## substitutional F at the N site in an amorphous HfO₂ stack between TiN(001) electrodes with 5.2 extra O/nm², outermost electrode layer at interface 1, site coordinated by 1 Hf + 5 Ti, 8.6×10¹³ cm⁻²
DFT-HSE06 results
remark: one site in one model; includes another atom's leaving its site; includes a wider rearrangement of the stack; not checked against measurements
formation energy at the electrode's Fermi level (against F2 molecules and N2 molecules): -2.94 eV

## a-InGaZnO₄ (cooling rate 270 K/ps), Zn atom (bonded to 4 O at 1.94 to 2.08 Å), sample 1, generated by quenching, no defect introduced
DFT-r2SCAN results
remark: such values missed their lab check; a learned potential made the glass
quadrupole coupling C_Q of ⁶⁷Zn: 17.7 MHz
field-gradient asymmetry η: 0.39

## aminated m-HfO₂(001) with 3.8 bridging NH₂/nm² and 3.8 bridging OH/nm², surface Hf atom (bonded to 5 O and N, and to O of the adsorbate; 1.2 Å below the adsorbate-free surface's top heavy atom; one of 2 alike) beside reacted acetylacetone (enol) (split into C5H7O2 (on Hf) and H (on N)), adsorbate coverage of 0.95 per nm²
r2SCAN+rVV10 results
remark: the surface is metastable, as it has a lower form; other products may be lower
shortest bond length Hf-O: 2.01 Å
longest bond length Hf-O: 2.23 Å
bond length Hf-N: 2.23 Å
bond length Hf-O (to the adsorbate): 2.22 Å

## a-Si₃N₄ with an areal density of 4.3 per nm² for NH₂ and 4.3 per nm² for NH, reaction N-H* + WCl5 → N-WCl4* + HCl at a full inhibitor layer of acetic acid (bound by AcOH + NH2* → C2H3O2* + NH3; 4.3 per nm²), cell footprint 1.16 nm²
r2SCAN+rVV10 results
remark: one patch of a glass that a learned potential made; the slab has a lower form
Bader charge of the reacting N atom at the transition state: -1.92 e
Bader charge of the reacting H atom at the transition state: 0.43 e
Bader charge of the reacting W atom at the transition state: 2.32 e
Bader charge of the reacting Cl atom at the transition state: -0.44 e

## one Sn atom on a free-standing 1H-WSe₂ sheet with an isolated W vacancy
HSE06+rVV10 on r2SCAN+rVV10 geometries results
remark: not checked against measurements; a trap on the path costs more to leave; from below, a trap on the path costs more to leave; assumes that the spin changes freely; leaving the opening costs more
barrier to pass through the sheet from where it lands (from above): 0.65 eV
barrier to pass through the sheet from where it lands (from below): 0.64 eV

## Fe–Tl pair (neutral atoms, isolated), lowest electronic state located, positive if the negative end points away from Tl
scalar-relativistic r2SCAN results
dipole moment (0.35 Å apart): -1.09 D
dipole moment (0.4 Å apart): -0.02 D
dipole moment (0.45 Å apart): 1.09 D
dipole moment (0.5 Å apart): 0.19 D
dipole moment (0.6 Å apart): 1.28 D
dipole moment (0.7 Å apart): 2.17 D

## the reaction COOH* → CO* + OH* on N/Ti-terminated TiN(100)
rev-vdW-DF2 results
remark: the saddle is mainly another motion than the bond's breaking
C-O distance in the transition state (breaking bond): 1.43 Å
magnitude of the transition state's imaginary frequency (rigid slab): 79 cm-1
net Bader charge on the adsorbate in the transition state: -0.72 e
zero-point correction to the forward barrier: -0.03 eV

## AlN(101̄0) with every surface Al capped by one NH₂ and every surface N by one H, reaction N-H* + BCl3 → N-BCl2* + HCl (first ligand exchange), calculated in a cell of 0.93 square nanometers
r2SCAN+rVV10 results
change in the cell's outward dipole (after the step, with any gaseous product gone, from the surface before the step): -0.40 e Å

## Sn-doped Rh Σ5 (210)[001] symmetric tilt grain boundary (fcc), substitutional at a Rh site 1.9 Å from the GB plane, one solute per 0.81 nm²
DFT-r2SCAN results
remark: this method missed its lab check
segregation energy from a substitutional site in bulk Rh (negative if bound): -0.44 eV

## gaseous GeH(OH)3, name: trihydroxygermane
B2GP-PLYP-D3(BJ)//ωB97X-D3(BJ) results
remark: not checked against measurements
vertical ionization energy: 11.68 eV
adiabatic ionization energy: 10.76 eV

## the gas-phase reaction PH2(NEtMe) → PH2(NHMe) + C2H4
ωB97M-V//PBE0-D3(BJ) results
remark: not checked against measurements
reaction enthalpy at 298 K: 77.4 kJ/mol
Gibbs energy of reaction at 298 K and 1 bar: 29 kJ/mol
Gibbs energy of reaction at 500 K and 1 bar: -5 kJ/mol
Gibbs energy of reaction at 700 K and 1 bar: -38 kJ/mol

## Dy-substituted m-phase ZrO₂ (P21/c) with a Dy cation fraction of 12.5% and a compensating O-vacancy fraction of 3.12%, fully relaxed, single Zr₂₈Dy₄O₆₂ SQS
DFT (LDA) results
remark: not checked against measurements; a more distorted form of the stress-free polar phase is lower
energy relative to the polar Pca21 phase: -30.1 meV per formula unit

## a 4-layer stack of BN in Ab Ca Ab Ba stacking, sites lettered from the bottom, anions in capitals
optB86b-vdW results
remark: not checked against measurements
lattice constant (fixed at the lone layer's): 2.510 Å
interlayer binding energy (per interface): 25.28 meV/Å²
electrostatic potential step (vacuum above minus below): 4.5 mV
out-of-plane 2D polarization (positive upward): 0.040 pC/m

## O₂ adsorbed on the Co/Si-terminated CoSi(100) surface
optB88-vdW//rev-vdW-DF2 results
remark: the same calculation in rev-vdW-DF2 missed its lab check on binding energies; some starts fell apart, so it may be short-lived
harmonic free energy of adsorption at 10 Pa (200 °C): -1.18 eV
harmonic free energy of adsorption at 10 Pa (300 °C): -0.93 eV
harmonic free energy of adsorption at 10 Pa (400 °C): -0.68 eV

## Si(Hf) substitutional point defect at the 180° domain wall with (010) wall plane in FE orthorhombic Pca2_1 Hf₀.₅Zr₀.₅O₂, with the tetragonal pattern kept and the polar layers in register, cations ordered in planes that alternate along c, at -2% biaxial strain across the polar axis, charge 0, defect at (0, 0, 0) of the non-polar parent's cell, one defect per 53 Å² of wall, wall moving with oxygen staying in its cation tetrahedron
r2SCAN on r2SCAN+rVV10 geometries results
remark: not checked against measurements; the wall slides freely from some places; corrected for a drift in the clean cell's energy
barrier for the wall to step through the defect (easier direction): 0.088 eV
barrier for the wall to step through the defect (harder direction): 0.550 eV
highest overall climb for the wall to pass the defect (easier direction): 0.923 eV
highest overall climb for the wall to pass the defect (harder direction): 0.924 eV

## Ru(0001) surface with a 1/4 ML p(2×2) oxygen adlayer in hcp hollow sites, surface Ru atom (bonded to O and 9 Ru, and to Br of the adsorbate; 1.1 Å below the adsorbate-free surface's top heavy atom; one of 3 alike) beside adsorbed atomic Br, adsorbate coverage of 0.99 per nm²
r2SCAN ΔSCF on r2SCAN+rVV10 geometries results
core-level Ru 3d5/2 binding energy (from the Fermi level, calibrated to one measured line): 280.19 eV
core-level Ru 3d5/2 binding-energy shift (relative to the substrate's own line): 0.20 eV
initial-state part of the Ru 3d5/2 shift (relative to the substrate's own line): 0.25 eV
final-state (screening) part of the Ru 3d5/2 shift (relative to the substrate's own line): -0.05 eV